Q: What does r2SCAN meta-GGA give for an In atom (bonded to 5 O; to 6 O without the defect; 3.79 Å from the defect) at interstitial H (charge -1; as H on metal; nearest metals Zn at 1.7 Å, In at 1.8 Å, Zn at 2.8 Å, Ga at 3.1 Å and In at 3.2 Å) in amorphous mixed oxide of indium, gallium and zinc in the atomic proportions 3:1:1 (remark: such values missed their lab check, which had only other elements; a learned potential made the glass; usually not the lowest form at this charge)?
A: The C_Q(¹¹⁵In) is 202 MHz and the electric field gradient asymmetry parameter is 0.24.

Q: What does PBE0-D3(BJ)/SMD//B3LYP-D4 give for the wet-etch step in which aqueous F⁻ breaks the Si-N bond of the SiCN cluster model SiF3-NHSi(CH3)3 (3 further explicit waters, etchant at 1 mol/L, associative path) (remark: this method missed its lab check)?
A: The complexation free energy at 25 °C (reactant complex minus separated reactants) is 24.4 kJ/mol, the Gibbs free energy of the first transition state (Si-F bond formation) relative to the separated reactants at 25 °C is 27.4 kJ/mol, the free energy of intermediate 1 (adduct) at 25 °C with respect to the separated reactants is -11.2 kJ/mol, the Gibbs energy at 25 °C of the second transition state, where the silicon–oxygen bond forms, referenced to infinitely separated reactants is 32.0 kJ/mol, the relative free energy at 25 °C of the adduct formed as the second intermediate, with the sum of the isolated reactants set to zero is 30.5 kJ/mol and the relative free energy of TS3 (2 H transfers, 25 °C, isolated reactants = 0) is 32.4 kJ/mol.